According to r²SCAN, bcc Mo Σ5 (210)[001] symmetrical tilt grain boundary with Al impurity (one Mo atom replaced by solute per 0.89 nm² of GB, 0.5 Å from the boundary plane) (remark: this method missed its lab check) has an E$_{seg}$ vs. substitutional solute in bulk Mo (E$_{seg}$ < 0: segregation favored) of -0.26 eV.